[r²SCAN] A15 V3Sb (Pm-3n): mass density = 7.729 g/cm³, mean nearest-neighbour distance = 2.525 angstrom, a-axis length = 4.905 angstrom, avg. NN distance at the Sb site (12 neighbors) = 2.742 angstrom [measured: a = 4.941 Å (A15)]
[r²SCAN] Al2InGa (P4/mmm): mass density = 5.241 g/cm³, mean nearest-neighbour distance = 2.880 angstrom, avg. NN distance at the Al site (12 neighbors) = 2.992 angstrom
[r²SCAN] Hf2Co (I4/mcm): mass density = 12.94 g/cm³, mean nearest-neighbour distance = 2.676 angstrom, a-axis length = 6.221 angstrom, lattice parameter c = 5.516 angstrom, avg. NN distance at the Hf site (15 neighbors) = 3.131 angstrom
[r2SCAN+D3(BJ)] ReMo2S4SeTe (Cm): mass density = 6.752 g/cm³, mean nearest-neighbour distance = 2.432 angstrom, a-axis length = 12.97 angstrom, lattice parameter b = 3.246 angstrom, lattice parameter c = 9.929 angstrom, interaxial angle β in the conventional cell = 123.0 degrees
[r²SCAN] HfZrNiGa3 (R3m): mass density = 9.356 g/cm³, mean nearest-neighbour distance = 2.666 angstrom, mean Hf–neighbor distance (16 nearest neighbors) = 3.041 angstrom, mean Zr–neighbor distance (16 nearest neighbors) = 3.042 angstrom
[r²SCAN] Ca2Zn3Se5 (R3m): mass density = 4.112 g/cm³, mean nearest-neighbour distance = 2.544 angstrom, a-axis length = 4.183 angstrom, lattice parameter c = 53.66 angstrom, avg. NN distance at the Ca site (4 neighbors) = 2.767 angstrom
[r²SCAN] NaNCO (R-3): mass density = 1.517 g/cm³, mean nearest-neighbour distance = 1.493 angstrom, a-axis length = 16.16 angstrom, lattice parameter c = 5.665 angstrom, avg. NN distance at the Na site (2 neighbors) = 2.384 angstrom
[r²SCAN] Fr2SnCl4 (I4/mmm): mass density = 4.286 g/cm³, mean nearest-neighbour distance = 3.004 angstrom, a-axis length = 5.560 angstrom, lattice parameter c = 17.71 angstrom, avg. NN distance at the Sn site (6 neighbors) = 2.795 angstrom